formula, space group, case, theory, remark, result
monoclinic ordered PbSnSe₀.₇₅Te₁.₂₅, Cm, -, PET-OMat-S (machine-learned potential), -, bulk modulus B 30 GPa
monoclinic Ta₂Re₄W, C2/m, -, r2SCAN, -, volume 15.7 Å3/atom
TiNbCN, C2/m, "(110) surface, 7.8 Å film", vdW-DF3-opt1, -, mean density of states in a window of roughly ±0.2 eV centred on EF 0.410 states/eV per atom
monoclinic ordered Mg₀.₅Cd₁.₅Hf₂Pt₃, Pm, -, r2SCAN, -, mean density of states in a window of roughly ±0.4 eV centred on EF 0.413 states/eV per atom; ΔH_mix relative to Mg₂Hf₂Pt₃ (R3m) and Cd₂Hf₂Pt₃ (R3m) 5.111 meV/atom
CdGaAsS, R3m, -, HSE06, -, theoretical minimum vertical band gap 1.345 eV; reciprocal of the direction-averaged inverse hole effective mass 0.171 m_0
tetragonal Co₂Ni₃Si₁₀, I4/mmm, -, MS1, doubtful: it includes the strain energy of another functional's geometry, formation enthalpy -0.30 eV per atom
CsTlTeSe2, C2/m, "(010) surface, 8.1 Å film", LDA, -, EA 3.75 eV
In2Sb2S3Te3, R3m, "P substituting for S (site 3 of 3), 1 in 12", r²SCAN+rVV10, -, substitution energy 1.88 eV
monoclinic SbAsAg₂Se₄, P2/m, -, r²SCAN+D3(BJ), -, mean density of states in a window of roughly ±0.4 eV centred on EF 0.147 states/eV per atom; ΔH_mix relative to SbAgSe₂ (R3̄m) and AsAgSe₂ (R3̄m) 11.44 meV/atom
tetragonal Mn₃Au₄, I4/mmm, "(110) slab, 9.3 Å film", PBEsol, not the ground state, avg. NN distance rNN 2.671 Å; z_max − z_min of the slab's atomic positions 7.297 Å; closest atom–atom distance 2.634 Å
ZrMoTe4, Cm, "sheet, 1 layer", rVV10, -, vacuum work function 5.27 eV
Ni8Te, I4/mmm, "(001) surface, 5.4 Å film", r2SCAN, -, mean density of states in a window of roughly ±0.2 eV centred on EF 1.123 states/eV per atom; spin polarization near EF -66.06 %; largest single-site spin moment (m_max) 0.752 μ_B